| compound | symmetry | method | density of electronic states at ε_F [per eV per atom] |
|---|---|---|---|
| Au5Mn2Pd2 | #9 | r2SCAN | 0.25 |
| YCu6Al5 | Fddd | r2SCAN | 0.18 |
| Rh2Th | #194 | r2SCAN | 0.23 |
| NSe3Ti3 | #11 | r2SCAN | 0.36 |